Calculated properties

single Al atom adsorbed on monolayer 1T-HfSe2 by r2SCAN+rVV10 (remark: may depend on the cell and k-mesh) → distance to the nearest Se atom (at its lowest site) 2.72 Å, height above the clean surface's outermost atom (at its lowest site) 1.67 Å, Bader charge (at its lowest site) 0.93 e, magnitude of its Hirshfeld spin moment (at its lowest site) 0.00 μB